DFT results

Ti₃AlC₂/InAs (100) metal-semiconductor junction; r2SCAN with HSE06 band edges (remark: this method failed its lab check); n-type SBH: -0.47 eV; p-type SBH: 0.72 eV